{"formula": "Ba2NiPdO6", "sg": "P-3m1, No. 164", "xc": "r2SCAN+U", "energy of formation [eV per atom]": -1.8}
{"formula": "Ba2AgAuP2", "sg": "P-6m2, No. 187", "xc": "r2SCAN+rVV10", "volume [Å³ per atom]": 26}
{"formula": "K2Au3In", "sg": "Pmma, No. 51", "xc": "r2SCAN meta-GGA", "net moment [μB per atom]": 0.0}
{"formula": "NaScF4", "sg": "Cc, No. 9", "experiment": "NaScF4 (hexagonal): refractive index 1.431 (at 589 nm, in the basal plane)", "xc": "r2SCAN, of the electrons alone, at long wavelengths", "refractive index": 1.499, "birefringence": 0.045}
{"formula": "Sc2SnN", "sg": "P6_3/mmc, No. 194", "xc": "phonons alone in r2SCAN, at 300 K", "mean free path of electrons at 300 K in r2SCAN [nm]": 11.9}
{"formula": "KMgSb", "sg": "P4/nmm, No. 129", "xc": "r2SCAN meta-GGA", "mean electron mass [electron masses]": 0.32}
{"formula": "BaAu4Cd2", "sg": "I4/mmm, No. 139", "xc": "r2SCAN meta-GGA", "calculated band gap [eV]": 0.0}
{"formula": "CdIn4I2Br4", "sg": "P4/mnc, No. 128", "xc": "an optimally tuned hybrid (PBE-based)", "tuned share of exact exchange at short range [%]": 43.5, "spread of the Wannier function that it's tuned on [Å²]": 2.67}
{"formula": "LuBeAlC2", "sg": "P2/m, No. 10", "xc": "r2SCAN+rVV10", "density [g/cm³]": 7.06, "cohesive energy [eV/atom]": 6.01}
{"formula": "NaSrAs", "sg": "Pnma, No. 62", "xc": "HSE06+D3", "energy of formation [eV per atom]": -1.1}
{"formula": "Ac2O3", "sg": "P-3m1, No. 164", "xc": "HSE06 hybrid DFT", "net moment [μB per atom]": 0.0}
{"formula": "K2InSb2", "sg": "Pnma", "case": "temperature: 300", "xc": "Boltzmann equation in PET-MAD, on a structure that the potential relaxed and DFT didn't", "share of the lattice thermal conductivity that is tunnelling between modes at 300 K by the Boltzmann equation in a learned potential [%]": 32, "share of the heat-carrying phonons' scattering that is by four-phonon collisions at 300 K by the Boltzmann equation in a learned potential [%]": 15, "free path beyond which half of the heat is carried at 300 K by the Boltzmann equation in a learned potential [nm]": 9.4, "lattice thermal conductivity along a at 300 K by the Boltzmann equation in a learned potential [W/(m K)]": 0.34, "lattice thermal conductivity along b at 300 K by the Boltzmann equation in a learned potential [W/(m K)]": 0.30, "lattice thermal conductivity along c at 300 K by the Boltzmann equation in a learned potential [W/(m K)]": 0.26}
{"formula": "CoNiBeSi2", "sg": "P3m1, No. 156", "xc": "r2SCAN meta-GGA", "density [g/cm³]": 5.51, "energy above competing phases [meV/atom]": -9, "cohesive energy [eV/atom]": 4.96, "states at Fermi level [per eV per atom]": 0.22}
{"formula": "PdCu3Be2", "sg": "P4/mmm", "xc": "r2SCAN meta-GGA", "resistivity at 300 K of a square wire 8 nm wide in r2SCAN [μΩ cm]": 15.4}
{"formula": "ThAgAsO", "sg": "P4/nmm", "xc": "r2SCAN meta-GGA", "density [g/cm³]": 9.75, "energy above competing phases [meV/atom]": -17, "cohesive energy [eV/atom]": 5.68}
{"formula": "AgAuS", "sg": "Fddd, No. 70", "xc": "r2SCAN meta-GGA", "net moment [μB per atom]": 0.0}
{"formula": "Ca2Nb2O7", "sg": "Cc, No. 9", "xc": "r2SCAN meta-GGA", "electronic permittivity": 4.92, "lowest optical vibration at Γ [cm⁻¹]": 40, "highest vibration at Γ, with the longitudinal shift [cm⁻¹]": 887, "ions' part of the static permittivity": 113.2, "mean frequency of the polar vibrations [cm⁻¹]": 79}
{"formula": "VO(AsO4)", "sg": "P4/n, No. 85", "xc": "r2SCAN+rVV10", "density [g/cm³]": 4.17, "energy above competing phases [meV/atom]": 8, "cohesive energy [eV/atom]": 5.07}
{"formula": "Na2PdSn2", "sg": "I4_1/amd, No. 141", "xc": "r2SCAN meta-GGA", "calculated band gap [eV]": 0.0}
{"formula": "Y2RuIn", "sg": "P4/mmm, No. 123", "xc": "DFT (PBEsol)", "resistivity at 300 K [μΩ cm]": 21}
{"formula": "HgTl3", "sg": "R-3m, No. 166", "xc": "r2SCAN+rVV10", "energy of formation [eV per atom]": 0.0}
{"formula": "NbOCl3·H2O", "sg": "P2_1/c, No. 14", "xc": "r2SCAN meta-GGA", "energy of formation [eV per atom]": -1.6}
{"formula": "Cs3TlCl4", "sg": "Pm-3m", "xc": "r2SCAN meta-GGA", "density-of-states mass of the electrons [mₑ]": 3.69, "electron mass in the lightest direction [mₑ]": 0.848, "electron mass in the heaviest direction [mₑ]": 0.848, "electrons' distance to the next band at their edge [eV]": 0.00, "density-of-states mass of the holes [mₑ]": 0.754, "hole mass in the lightest direction [mₑ]": 0.808}
{"formula": "NiZrTe5", "sg": "Cmcm, No. 63", "xc": "r2SCAN+rVV10", "spin polarisation of the current, negative for the minority spin [%]": 0.0, "root-mean-square Fermi velocity [10⁵ m/s]": 5.48, "lowest plasma frequency of any direction [eV]": 2.35, "resistivity times mean free path [10⁻¹⁶ Ω m²]": 24.7, "resistivity times mean free path, along the best axis [10⁻¹⁶ Ω m²]": 15.1, "resistivity times mean free path, along the worst axis [10⁻¹⁶ Ω m²]": 48.6}